transition-state theory on HSE06-D3(BJ)//r2SCAN+rVV10 with a CCSD(T) cluster correction gives the etch step (*O)2Si(OH)2 + H3PO4(g) → (*O)Si(OH)2(OPO(OH)2) + *OH (H3PO4 breaking the Si-O back bond; once the site has reacted with 1 H2O) on amorphous SiO2 with 4.1 OH per nm² (at the Si that starts bonded to O at 1.61, O at 1.63, O at 1.63 and O at 1.63 Å, whose 1.63 Å bond breaks, 1.45 nm² cell) (remark: r2SCAN+rVV10 missed its lab check on barriers; a higher saddle may lie on the way; one patch of a glass that a learned potential made; one site of one small amorphous model; the surface is metastable, as it has a lower form) a log10 of the reaction rate per free site in s⁻¹ from the gas phase at 1 Torr and 250 °C of 0.4, a log10 of the reaction rate per free site in s⁻¹ from the gas phase at 1 Torr and 600 °C of -0.2, a base-10 logarithm of the first-order rate constant in s⁻¹ for reaction of the adsorbed reactant at 25 °C of -8.1, a base-10 logarithm of the first-order rate constant in s⁻¹ for reaction of the adsorbed reactant at 250 °C of 0.7 and a base-10 logarithm of the first-order rate constant in s⁻¹ for reaction of the adsorbed reactant at 600 °C of 5.4.
transition-state theory on HSE06-D3(BJ)//r2SCAN+rVV10 gives the reaction GeH4(g) → GeH3* + H* (dissociative adsorption) at the two atoms of the upper terrace's last dimer (bare Si and bare Si) on otherwise H-terminated Si(001)-(2×1) with rebonded SB steps (cell cross-section 4.73 nm² parallel to the surface) (remark: r2SCAN+rVV10 missed its lab check on barriers) a log10 of the reaction rate per free site in s⁻¹ from the gas at 1 Torr and 400 °C of 2.7, a log10 of the reaction rate per free site in s⁻¹ from the gas at 1 Torr and 600 °C of 2.8, a log10 of the reaction rate per free site in s⁻¹ from the gas at 1 Torr and 800 °C of 2.9, a log10 of the reaction rate per free site in s⁻¹ from the gas at 1 Torr and 1000 °C of 3.0, a log₁₀ of the first-order rate constant for reaction from the adsorbed state, in s⁻¹, at 400 °C of 10.3 and a log₁₀ of the first-order rate constant for reaction from the adsorbed state, in s⁻¹, at 600 °C of 10.7.
transition-state theory on r2SCAN+rVV10 gives the reaction SiHCl3(g) + H* → SiHCl2* + HCl(g) (exchange with a surface group; the two bonds swap partners) at a surface Ge atom on H-terminated Ge(111) (cell cross-section 1.25 nm² parallel to the surface) (remark: not checked against measurements) a log10 of the reaction rate per free site in s⁻¹ from the gas at 1 Torr and 300 °C of -13.6, a log10 of the reaction rate per free site in s⁻¹ from the gas at 1 Torr and 400 °C of -11.2, a log10 of the reaction rate per free site in s⁻¹ from the gas at 1 Torr and 500 °C of -9.5, a log₁₀ of the first-order rate constant for reaction from the adsorbed state, in s⁻¹, at 300 °C of -4.3, a log₁₀ of the first-order rate constant for reaction from the adsorbed state, in s⁻¹, at 400 °C of -1.8 and a log₁₀ of the first-order rate constant for reaction from the adsorbed state, in s⁻¹, at 500 °C of 0.1.
transition-state theory on HSE06-D3(BJ)//r2SCAN+rVV10 gives the etch step H2O2(g) → H2O (near the surface, with no covalent bond to it) + O (on its neighbour Ge and the site's own Si), with the surface's Ge-Si parted (the first reaction of H2O2 near the Si-Ge dimer bond of (*Ge)2(*GeH)SiH) on Si₀.₅Ge₀.₅(100)-2×1 capped with one H per dimer atom (one Si at the site coordinated before the step to H at 1.49 Å and Ge at 2.38, 2.39 and 2.44 Å, 1.22 nm² simulation cell) (remark: r2SCAN+rVV10 missed its lab check on barriers; another bond may react more easily; one random arrangement of the alloy) a log10 of the reaction rate per free site (s⁻¹) from the gas at 1 Torr and 25 °C of -12.3, a log10 of the reaction rate per free site (s⁻¹) from the gas at 1 Torr and 250 °C of -5.9, a log10 of the reaction rate per free site (s⁻¹) from the gas at 1 Torr and 600 °C of -2.3, a log10 of the first-order rate constant in s⁻¹ for reaction of the adsorbed reactant at 25 °C of -5.5 and a log10 of the first-order rate constant in s⁻¹ for reaction of the adsorbed reactant at 250 °C of 2.0.